compound; symmetry; case; theory; remark; result
rutile TiO2; -; Cu_Ti, net spin 5 μB at charge +2 and 4 μB at charge +1, in a metastable form at charge +1; DD-r2SCAN; "the same atoms are lower as another defect; depends on the cell's size; from an extrapolated curve; such values missed their lab check"; "ΔE_rel at q = +2, initial geometry q = +1 1.04 eV; Huang–Rhys factor for lattice relaxation after the charge-state change +1 → +2, evaluated in charge state +2 31"
baddeleyite (ZrO2); -; Se_O, on the O site with 4 Zr neighbours at a mean 2.21 Å, net spin 1 μB at charge +5 and 0 μB at charge +4; r²SCAN; "it has rearranged away from the named sites; one charge is never the lowest (negative U); an unsure charge correction; one charge would lose its carrier to a band; from an extrapolated curve; such values missed their lab check"; "ΔE_rel at q = +5, initial geometry q = +4 0.64 eV; Huang–Rhys factor for lattice relaxation after the charge-state change +4 → +5, evaluated in charge state +5 16"
α-Al2O3; R-3c; Ga on Al's site next to a vacancy of O, net spin 1 μB at charge -1 and 0 μB at charge -2; DD-r2SCAN; such values missed their lab check; "ΔE_rel at q = -1, initial geometry q = -2 1.59 eV; Huang–Rhys factor for lattice relaxation after the charge-state change -2 → -1, evaluated in charge state -1 45; 1D effective phonon energy ħΩ, charge -1, -1/-2 CCD 29 meV; ΔE_rel at q = -2, initial geometry q = -1 1.59 eV; Huang–Rhys factor for lattice relaxation after the charge-state change -1 → -2, evaluated in charge state -2 45; 1D effective phonon energy ħΩ, charge -2, -1/-2 CCD 29 meV"
rhombohedral perovskite LaAlO3; -; N_O, net spin 1 μB at charge +2 and 2 μB at charge +1, in a metastable form at charge +1; HISS; "one charge is never the lowest (negative U); such values missed their lab check"; "ΔE_rel at q = +2, initial geometry q = +1 1.63 eV; Huang–Rhys factor for lattice relaxation after the charge-state change +1 → +2, evaluated in charge state +2 59; 1D effective phonon energy ħΩ, charge +2, +2/+1 CCD 24 meV; 1D effective phonon energy ħΩ, charge +1, +2/+1 CCD 24 meV; luminescence band width at 0 K for capture of a hole by the defect with charge +1 0.54 eV"
C; Fd-3m; Ti_C, net spin 1 μB at charge +1 and 0 μB at charge 0; HSE06; such values missed their lab check; "ΔE_rel at q = +1, initial geometry q = 0 0.23 eV; Huang–Rhys factor for lattice relaxation after the charge-state change 0 → +1, evaluated in charge state +1 3.5; 1D effective phonon energy ħΩ, charge +1, +1/0 CCD 66 meV; ΔE_rel at q = 0, initial geometry q = +1 0.27 eV; Huang–Rhys factor for lattice relaxation after the charge-state change +1 → 0, evaluated in charge state 0 3.7; 1D effective phonon energy ħΩ, charge 0, +1/0 CCD 72 meV"
zincblende Si0.5Ge0.5; -; B_Si-v_Si pair, an ordered alloy, net spin 1 μB at charge 0 and 2 μB at charge -1; r²SCAN; "the spin is unsure; such values missed their lab check"; "ΔE_rel at q = 0, initial geometry q = -1 0.04 eV; Huang–Rhys factor for lattice relaxation after the charge-state change -1 → 0, evaluated in charge state 0 3.6; 1D effective phonon energy ħΩ, charge 0, 0/-1 CCD 10 meV; ΔE_rel at q = -1, initial geometry q = 0 0.06 eV; Huang–Rhys factor for lattice relaxation after the charge-state change 0 → -1, evaluated in charge state -1 4.7; 1D effective phonon energy ħΩ, charge -1, 0/-1 CCD 13 meV"
diamond cubic Si; Fd-3m; Bi on Si's site next to interstitial Si, net spin 1 μB at charge +2 and 0 μB at charge +1, in a metastable form at charge +2; r²SCAN; "one charge is never the lowest (negative U); the pair isn't bound at some charges; from an extrapolated curve; such values missed their lab check"; ΔE_rel at q = +1, initial geometry q = +2 0.40 eV
zincblende InP; F-43m; In_P, net spin 3 μB at charge +1 and 2 μB at charge 0; r²SCAN; such values missed their lab check; "ΔE_rel at q = +1, initial geometry q = 0 0.22 eV; Huang–Rhys factor for lattice relaxation after the charge-state change 0 → +1, evaluated in charge state +1 15; 1D effective phonon energy ħΩ, charge +1, +1/0 CCD 13 meV; ΔE_rel at q = 0, initial geometry q = +1 0.24 eV; Huang–Rhys factor for lattice relaxation after the charge-state change +1 → 0, evaluated in charge state 0 15; 1D effective phonon energy ħΩ, charge 0, +1/0 CCD 15 meV"
monoclinic HfO2; P21/c; Al on Hf's site next to Al on Hf's site, net spin 1 μB at charge -1 and 0 μB at charge -2, in a metastable form at charge -2; HSE06; "one charge is never the lowest (negative U); from an extrapolated curve; such values missed their lab check"; ΔE_rel at q = -1, initial geometry q = -2 1.19 eV
low quartz (SiO2); -; C_O-K_i pair, net spin 1 μB at charge +2 and 2 μB at charge +1, in a metastable form at charge +1; r²SCAN; "it has rearranged away from the named sites; a lower electronic state was found; such values missed their lab check"; ΔE_rel at q = +1, initial geometry q = +2 4.40 eV
β-Ga2O3; -; C_O-v_O pair, on the O site with 3 Ga neighbours at a mean 1.91 Å and the O site with 4 Ga neighbours at a mean 2.01 Å, net spin 0 μB at charge 0 and 1 μB at charge -1; DD-r2SCAN; "one charge is never the lowest (negative U); such values missed their lab check"; ΔE_rel at q = 0, initial geometry q = -1 1.81 eV
HfZrO4; Pc; N on O's site, on the O site with 2 Hf + 1 Zr neighbours at a mean 2.11 Å, net spin 1 μB at charge +2 and 0 μB at charge +1, in a metastable form at charge +2; DD-r2SCAN; such values missed their lab check; "ΔE_rel at q = +2, initial geometry q = +1 1.40 eV; Huang–Rhys factor for lattice relaxation after the charge-state change +1 → +2, evaluated in charge state +2 37; 1D effective phonon energy ħΩ, charge +2, +2/+1 CCD 34 meV; ΔE_rel at q = +1, initial geometry q = +2 1.44 eV; Huang–Rhys factor for lattice relaxation after the charge-state change +2 → +1, evaluated in charge state +1 36; 1D effective phonon energy ħΩ, charge +1, +2/+1 CCD 35 meV"